First-principles data

* gas-phase dissociative electron attachment e⁻ + SiMe2(NH2)2 → SiMe2(NH2) + NH2⁻: B2GP-PLYP-D3(BJ)//ωB97X-D3(BJ) (remark: not checked against measurements) thermochemical threshold energy at 0 K 3.97 eV
* intermediate minimum on the potential energy surface for the gas-phase ligand exchange Rh(CH2CHCH2)(CO)2 + Al(CH3)3 → Rh(CH3)(CO)2 + Al(CH2CHCH2)(CH3)2, singlet, with both the old and the new bonds: ωB97M-V//ωB97X-D3(BJ) (remark: not checked against measurements) enthalpy at 298 K relative to the separated reactants -3.7 kJ/mol
* β-Si3N4(0001) terminated with 6.0 NH2/nm² and 6.0 NH/nm², etch step (*N)2SiF2 + FNO(g) → (*N)SiF3 + *N(NO) (FNO breaking the Si-N back bond; once the site has reacted with 1 HF; the site also has a dative bond to *NH2), 1.50 nm² cell: RPBE//r²SCAN+rVV10 (remark: not checked against measurements) adsorption energy before reaction (negative if bound) -0.03 eV, reaction energy (from the separated reactants to the product) 0.73 eV
* Sr-site co-doped Ruddlesden-Popper Sr3Ti2O7 (2 La + 2 Na per 2-formula-unit cell), lowest arrangement found, stress-free, space group Cc, the ideal Ruddlesden-Popper cell's axes a ≤ b: PBEsol on r²SCAN+rVV10 geometries (remark: not checked against measurements) mean Born effective charge of Na along a 1.09 e, mean Born effective charge of Na along b 1.09 e, mean Born effective charge of Na along c 1.42 e, mean Born effective charge of La along a 4.31 e, mean Born effective charge of La along b 4.31 e, mean Born effective charge of La along c 3.31 e